Calculated properties

When roquesite (CuInS2) is calculated with PBE, the lattice constant a is 5.580 Å, the lattice constant c is 11.24 Å, the density is 4.603 g/cm³, the mean distance to the nearest neighbour is 2.380 Å and the shortest distance between two atoms is 2.335 Å. When it is measured, a = 5.528, c = 11.08 Å (chalcopyrite, 298 K) and the density is 4.75 g/cm³ (chalcopyrite).